Within r2SCAN meta-GGA, MgIr4Al3 (P4/mmm) is found to have a cell volume per atom of 14 Å³/atom.
Within rev-vdW-DF2, Mg3In2As4 (P-43m) is found to have a formation enthalpy of -0.2 eV per atom.